Simulation summary

Calculations on Hf2Zr4Al3N3 in C2/c with r2SCAN yield a mean Bader effective charge Q_B of Hf of 1.45 e, a mean Bader effective charge Q_B of Zr of 1.45 e, a mean Bader effective charge Q_B of Al of -0.94 e and a mean Bader effective charge Q_B of N of -1.95 e.
Calculations on Pt2Bi3Te in P-3m1 with r2SCAN+rVV10 yield a bare plasma frequency ω_pl of 4.54 eV, an rms band velocity at the Fermi level of 6.72 ×10⁵ m/s, a resistivity–mean free path product (ρλ) of 17.9 ×10⁻¹⁶ Ω m², a minimum plasma energy ħω_p of 3.93 eV, a Drude plasma energy (maximum over directions) of 4.81 eV and a product of bulk resistivity and mean free path (ρ_0λ) along the optimal axis of 16.3 ×10⁻¹⁶ Ω m².